{"formula": "hydrogen substituting for oxygen (H_O) in a-InGaZnO4 at a low density of 5.24 g/cm³", "case": "charge state 0, H bonded to Ga (1.59 Å), closest O 2.83 Å away from H", "xc": "r2SCAN", "remark": "a learned potential made the glass", "net Bader charge of H [e]": -0.43}